First-principles data

DFT (r2SCAN) gives tetragonal Ti$_{5}$Zn$_{4}$Ga [P4/mmm] an imaginary part of the interband dielectric function at 3 eV of 15 and an imaginary part of the interband dielectric function at 5 eV of 6.8.
DFT (r2SCAN) predicts that Y5In4Ga [P4/mmm] has an imaginary part of the interband dielectric function at 0.5 eV of 21, an imaginary part of the interband dielectric function at 0.75 eV of 29, an imaginary part of the interband dielectric function at 1 eV of 36, an imaginary part of the interband dielectric function at 1.25 eV of 39, an imaginary part of the interband dielectric function at 1.5 eV of 32 and an imaginary part of the interband dielectric function at 2 eV of 26.
DFT (r2SCAN) gives tetragonal BaMg$_{2}$Zn$_{2}$ [I4/mmm] an imaginary part of the interband dielectric function at 3 eV of 5.6 and an imaginary part of the interband dielectric function at 5 eV of 2.8.
DFT (r2SCAN) gives tetragonal CaAu$_{4}$Al$_{8}$Si [I4/mmm] an imaginary part of the interband dielectric function at 0.5 eV of 122, an imaginary part of the interband dielectric function at 0.75 eV of 56, an imaginary part of the interband dielectric function at 1 eV of 26, an imaginary part of the interband dielectric function at 1.25 eV of 14, an imaginary part of the interband dielectric function at 1.5 eV of 9.2 and an imaginary part of the interband dielectric function at 2 eV of 6.9.